DFT (r2SCAN) run on tantalum vanadium oxide (Ta₃VO₁₀) (space group Amm2, orthorhombic), -1.6% biaxial strain in the (001) plane (remark: doubtful) finished: electron effective mass = 1.70 electron masses